DFT results

Formula & Case & Functional & Vacuum-aligned highest occupied eigenvalue of the initial slab [eV] & Slab LUMO energy relative to vacuum before the reaction step [eV] \\
\hline
β-Si$_3$N$_4$(0001) with respective NH$_2$ and NH surface densities of 6.0 and 6.0 nm⁻² & reaction Al-N-H* + AlMe3 → Al-N-AlMe2* + CH4 (next cycle's ligand exchange; following N-H* + AlMe3 → N-AlMe2* + CH4 and then N-AlMe2* + NH3 → N-AlMe(NH2)* + CH4 and then N-AlMe(NH2)* + NH3 → N-Al(NH2)2* + CH4; the grafted Al is bonded to one N and two NH2 of the surface), 1.50 nm² supercell & r²SCAN+rVV10 & -4.44 & -0.80 \\